Cr5V3 [No. 229], Va_Cr^{0} (next to 8 Cr), 32-atom cell, Cr-rich by HSE06 hybrid DFT (remark: doubtful: it includes the strain energy of another functional's geometry) -> formation energy 3.38 eV
Ag3AsO4 [No. 2], As_i^{0}, 32-atom cell, from the pure elements by DFT-LDA (remark: doubtful: it includes the strain energy of another functional's geometry) -> formation energy 0.93 eV